First-principles data

r2SCAN+U gives tetragonal Ba$_{2}$CaCeGd$_{2}$Cu$_{2}$Ti$_{2}$O$_{14}$ (space group P4mm) an average Bader charge of Ba of 1.58 e, an average Bader charge of Ca of 1.60 e, an average Bader charge of Ce of 2.36 e, an average Bader charge of Gd of 2.14 e, an average Bader charge of Cu of 1.12 e and an average Bader charge of Ti of 2.36 e.